{"compound": "B2 MnNi", "method": "DFT-PBEsol", "density of states within about 0.2 eV of the Fermi level [states/eV per atom]": 0.777, "spin polarisation near the Fermi level [%]": -64.32, "shear modulus (Hill average) [GPa]": 44.70, "Young's modulus (Hill average) [GPa]": 123.7, "largest spin moment on one atom [μB]": 3.338, "Poisson's ratio (Hill average)": 0.383}
{"compound": "O5VW", "space_group": "Amm2", "method": "DFT-PBEsol", "density of states within about 0.2 eV of the Fermi level [states/eV per atom]": 0.388, "spin polarisation near the Fermi level [%]": 66.07, "largest spin moment on one atom [μB]": 0.523}
{"compound": "S", "space_group": "Pm-3m", "system": "+1.5% uniaxial strain along [111]", "method": "AM05", "density of states within about 0.2 eV of the Fermi level [states/eV per atom]": 0.448, "mean Fermi velocity [10⁵ m/s]": 15.11}
{"compound": "MoSe6Te", "space_group": "P4/mmm", "system": "5 GPa", "method": "DFT-PBEsol", "density of states within about 0.2 eV of the Fermi level [states/eV per atom]": 0.656}